cluster of 4 Rh atoms on a MoSe₂ monolayer, unreacted on the surface by DFT (PBEsol) (remark: the same calculation in r2SCAN+rVV10 missed its lab check; the flat form isn't level) → energy of the heaped or upright form less the flat-lying form -0.69 eV